Formula & System & Method & Remark & Result \\
\hline
Si(001)-(2×1):H & reaction Si3H8(g) + H* → SiH3* + Si2H6(g) (exchange with a surface group; the molecule's Si atom gives one of its own H atoms to the leaving group, and takes the surface's) at a surface Si atom, surface supercell of 2.36 nm² & r2SCAN+rVV10 & - & zero-point energy correction to the activation energy from the adsorbed state -0.05 eV; change in the transition-state energy on including ZPE, versus separated reactants -0.01 eV; ZPE contribution to the adsorption energy of the precursor state before reaction 0.04 eV; zero-point correction to ΔE_rxn, from the separated reactants to the separated products 0.00 eV \\
gas-phase electron-impact dissociative ionization Mo(N2) + e⁻ → Mo⁺ + N2 + 2e⁻ & - & r2SCAN-D4//ωB97X-D3(BJ) & not checked against measurements & reaction threshold energy from thermochemistry at 0 K 7.49 eV \\